## In at the Σ9 (111)/(-1-15)[1-10] asymmetric tilt grain boundary in fcc Cu, one solute atom per 1.00 nm²
DFT (r2SCAN) results
remark: this method missed its lab check
E_seg at the most favorable segregation site, relative to a substitutional site in bulk Cu (negative if bound): -0.65 eV